First-principles data

DFT-r2SCAN predicts that Nb5Pd4Si4 (space group I4/m) has a nearest neighbours (Pd–Si) of 2.36 Å and a nearest neighbours (Nb–Si) of 2.63 Å.
DFT-r2SCAN gives SrY2Au2 (space group P4/mbm) a resistivity times mean free path along worst axis of 23.3 ×10⁻¹⁶ Ω m².
DFT-r2SCAN gives YGa2Sn2 (space group Cmcm, orthorhombic) a plasma frequency of 5.37 eV, a rms Fermi velocity of 7.80 ×10⁵ m/s, a resistivity times mean free path of 14.3 ×10⁻¹⁶ Ω m², a lowest plasma frequency of 4.18 eV, a highest plasma frequency of 5.97 eV and a resistivity times mean free path along best axis of 12.2 ×10⁻¹⁶ Ω m².
DFT-r2SCAN predicts that YZnAl (space group Pnma, orthorhombic) has an elastic constant (C44) of 71.0 GPa, an elastic constant (C55) of 60.9 GPa and an elastic constant (C66) of 64.1 GPa.
DFT-HSE06 gives RbTl3Np2Se6 (space group C2/m) a theoretical least direct gap of 1.09 eV.
DFT-r2SCAN gives Ba2HgF8 (space group Immm, orthorhombic) a resistivity times mean free path along worst axis of 671 ×10⁻¹⁶ Ω m² and a spin polarisation of current of 80 %.
DFT-r2SCAN predicts that IrPdZn5 (space group P4/mmm) has a mean Bader basin volume (Ir) of 21.6 Å³, a mean Bader basin volume (Pd) of 19.6 Å³ and a mean Bader basin volume (Zn) of 12.9 Å³.
DFT-r2SCAN predicts that Pd5SnBi (space group P4/mmm) has a reflectance (450 nm) of 56 %, a reflectance (550 nm) of 63 %, a reflectance (633 nm) of 68 % and a reflectance (650 nm) of 69 %.
DFT-r2SCAN predicts that LaTaON2 (space group Fmmm) has a field gradient Vzz (La) of -12.0 ×10²¹ V/m², a field gradient's asymmetry (La) of 0.71, a quadrupole coupling size (La) of 59.9 MHz, a highest NQR line (La) of 12.2 MHz, a field gradient Vzz (Ta) of 29.5 ×10²¹ V/m² and a field gradient's asymmetry (Ta) of 0.08.
DFT-HSE06 predicts that LiNiCo2F8 (space group Cmmm, orthorhombic) has a theoretical least direct gap of 0.50 eV.
r²SCAN+rVV10 predicts that C2H5N5 (space group P2_1/c, monoclinic) has a mean Bader basin volume (C) of 6.5 Å³, a mean Bader basin volume (H) of 3.5 Å³ and a mean Bader basin volume (N) of 13.8 Å³.
DFT-r2SCAN predicts that Ca2RuZn6 (space group P-3m1, trigonal) has an interband ε2 (0.5 eV) of 83, an interband ε2 (0.75 eV) of 59, an interband ε2 (1 eV) of 47, an interband ε2 (1.25 eV) of 34, an interband ε2 (1.5 eV) of 30 and an interband ε2 (2 eV) of 22.
r²SCAN+rVV10 gives Cs5H3At2 (space group C2/m, monoclinic) a hole mass (along b) of 3.0 m_e, a hole mass (at 10° from the normal to the bc plane) of 5.8 m_e and a hole mass (at 10° from c) of 43 m_e.
DFT-r2SCAN gives Zn4As2P (space group Fd-3m, cubic) a nearest neighbours (Zn–P) of 2.32 Å and a nearest neighbours (Zn–As) of 2.55 Å.
DFT-r2SCAN predicts that LaMg2GaSn (space group I4mm, tetragonal) has a resistivity times mean free path along worst axis of 26.0 ×10⁻¹⁶ Ω m².
DFT-r2SCAN predicts that rubidium peroxide (space group Cmce, orthorhombic) has a distance to the next valence band of 0.00 eV.
r²SCAN+rVV10 gives Cs2CoVS4 (space group Fddd, orthorhombic) a mean electron effective mass of 20.00 m_e.
DFT-r2SCAN gives La2Cu2SnSi (space group P-6m2, hexagonal) a colour CIELAB (L*) of 71, a colour CIELAB (a*) of 3, a colour CIELAB (b*) of 3 and a colour CIELAB (C*) of 4.
DFT-r2SCAN predicts that Sc2Au2Ga (space group P4/mbm, tetragonal) has a reflectance (450 nm) of 57 %, a reflectance (550 nm) of 53 %, a reflectance (633 nm) of 55 % and a reflectance (650 nm) of 57 %.
DFT-r2SCAN predicts that Mg3PdAu4 (space group P4/mmm) has a states at the Fermi level of 0.29 per eV per atom.
DFT-r2SCAN gives ordered Sc2Hf0.5Zr0.5 (space group C2/c, monoclinic) an elastic constant (C11) of 140 GPa, an elastic constant (C12) of 35.4 GPa, an elastic constant (C13) of 34.4 GPa, an elastic constant (C22) of 116 GPa, an elastic constant (C23) of 41.4 GPa and an elastic constant (C33) of 128 GPa.
DFT-r2SCAN gives Mg5IrAg4 (space group P4/mmm, tetragonal) a volume of 17 Å³/atom.
r²SCAN+SOC gives Li4MnSbO6 (space group C2, monoclinic) a magnetic anisotropy constant of 0.038 MJ/m³ and a magnetic anisotropy energy of 0.027 meV per magnetic atom.
DFT-r2SCAN gives Ba2TiGe2O8 (space group P4bm) a quadrupole coupling size (Ti) of 5.84 MHz, a highest NQR line (Ti) of 1.25 MHz, a field gradient Vzz (Ge) of -8.48 ×10²¹ V/m², a field gradient's asymmetry (Ge) of 0.90, a quadrupole coupling size (Ge) of 40.2 MHz and a highest NQR line (Ge) of 6.24 MHz.